Simulation summary

Crystal & Symmetry & Functional & Calculated bandgap [eV] & experiment \\
\hline
As2Se3 & R-3m & PBE+D3(BJ) & 0.15 & As2Se3 (amorphous): optical gap 1.77 eV \\